DFT results

rev-vdW-DF2 predicts that SiBr2CH3 adsorbed on Mo/Si-terminated tetragonal MoSi2(110) has a shortest bond from adsorbate Si to surface Mo of 2.48 Å, a shortest bond from adsorbate Si to surface Si of 2.78 Å, a shortest bond from adsorbate Br to surface Mo of 2.75 Å, a C-H bond length within the adsorbate of 1.10 Å, a C-Si bond length within the adsorbate of 1.89 Å and a longest Si-Br bond length within the adsorbate of 2.58 Å.